Computed values

the reaction Rh(EtCp)(CO)2* → Rh(CO)2* + (EtCp)* on Rh(111) precovered with 7.6 CO per nm² (1.57 nm² cell) was studied in harmonic transition-state theory on rev-vdW-DF2 (remark: this method missed its lab check on clean surfaces' barriers; only an estimate, as no saddle converged; may be too fast, as any rise to the separated fragments isn't counted), where its log10 of the rate constant of the forward reaction in s⁻¹ at 200 °C equals -15.9, its log10 of the rate constant of the forward reaction in s⁻¹ at 300 °C equals -10.5 and its log10 of the rate constant of the forward reaction in s⁻¹ at 400 °C equals -6.7.